Formula  Space group  System  Method  Remark  Defect formation enthalpy ΔH_f [eV]
rhombohedral Cd₅ZnS₆  R3  neutral point defect V_Cd (site 3 of 3), 24-atom cell, from the pure elements  PBEsol  doubtful  4.04